Simulation summary

HSE run on three-coordinate oxygen vacancy neighboring titanium in the polar HfO2 polymorph at a relative chemical potential Δμ(O) of −4.5 eV finished: optical ionization energy of the first trapped electron = 4.02 eV, E_bind = 0.535 eV
VASP (PBEsol, Makov-Payne) run on triply coordinated F atom in the ZrO2 host with Δμ(O) set to −3 eV finished: optical ionization energy of the first trapped electron = 0.000 eV, E_bind = 0.000 eV
Our DFT code (r²SCAN, Freysoldt) run on Cl on a 4-fold site with a neighboring Ti atom in Y2O3 for Δμ(O) = −4 eV finished: optical ionization energy of the first trapped electron = 2.62 eV, E_bind = 0.513 eV